DFT results

- silanol-terminated SiO₂ (α-cristobalite, (101) face) with 4.9 single ≡Si–OH sites per nm², O atom (in C3H8ClOSi; bonded to H and Si; accepting an H bond from O, donating an H bond to O) of the adsorbed product of the step O-Si(nPr)Cl2* + H2O → O-Si(nPr)Cl(OH)* + HCl (earlier: Si(nPr)Cl3 binds at O-H and loses Cl as HCl), coverage 0.61 per nm²: r2SCAN on r2SCAN+rVV10 geometries (remark: the product may have lower forms) Bader charge of O (ground state) -1.48 e, Bader charge of O (with the core hole, counting its charge) -0.89 e, adsorbate's gain of Bader electrons with the core hole (which overstates the charge transfer) 0.13
- Sn at the Σ9 (114)[11̄0] symmetric tilt boundary in body-centred cubic Mo, substituting for Mo, 4.75 solute atoms per nm²: LAK + Landauer transport (remark: the same calculation in r2SCAN missed its lab check on pure metals' clean boundaries; may not be converged) specific resistance added to the clean boundary's 0.257 fΩ m², specific resistance 1.22 fΩ m², mean electron reflection probability 59.0 %, Landauer conductance per area 0.4853 ×10¹⁵ S/m²
- hexagonal La2O3 (P-3m1), Al on La's site, in its lowest form at each charge: DD-r2SCAN (remark: not checked against measurements) relaxation volume (charge +1, Fermi level at the valence band top) -3.9 Å³, relaxation volume (charge +1, Fermi level at the conduction band bottom) -3.4 Å³
- W (Im-3m), Pt on W's site at the coherent twin boundary on (112): r²SCAN Bader charge of Pt (on the site nearest the fault plane) -1.27 e, distance from Pt to its nearest atom (on the site nearest the fault plane) 2.769 Å, Bader charge of Pt (far from the fault) -1.28 e, distance from Pt to its nearest atom (far from the fault) 2.784 Å, relaxation volume (far from the fault) -0.3 Å³
- 4H-SiC (P63mc), As on Si's site, on the 2a site with 4 C neighbours at a mean 1.88 Å: r2SCAN with HSE06 band edges + a hydrogenic model with r2SCAN's band mass (remark: the host's gap may be too narrow; this method missed its lab check) transition level above valence band (+1/0) 3.09 eV, transition level below conduction band (+1/0) 0.05 eV; vs measured: SiC (4H, P63mc): defect level below the conduction band = 0.067 eV (for As, donor, hexagonal site, Hall effect), defect level below the conduction band = 66.8 meV (for As, donor, hexagonal site)
- Gd-doped wurtzite GaN with Gd on 8.33% of cation sites, stress-free, one quasi-random Ga44Gd4N48 cell: PBEsol (remark: not checked against measurements) longitudinal sound speed along c at open circuit 7.15 km/s
- Ga₆La (P4/nbm, no. 125), r2SCAN structure: HSE06 + Boltzmann transport with a constant mean free path (remark: the same calculation in r2SCAN missed its lab check; so anisotropic that a polycrystal's value can lie far from the mean) ordinary weak-field Hall coefficient at 295 K (negative if electron-like) (field along a) -13.2 ×10⁻¹⁰ m³/C, ordinary weak-field Hall coefficient at 295 K (negative if electron-like) (field along c) -6.58 ×10⁻¹⁰ m³/C, ordinary weak-field Hall coefficient at 295 K (negative if electron-like) (averaged over directions) -11.0 ×10⁻¹⁰ m³/C
- a free-standing (001) film of 6 cation layers cut from tetragonal (P42/nmc) ZrO2, indexed on a 3.6 × 3.6 × 5.2 Å cell, bare: r2SCAN+rVV10 (remark: the same calculation in HSE06 missed its lab check; the k-mesh can miss a band edge) ionisation energy (from the bulk band edge, mean of both faces) 8.12 eV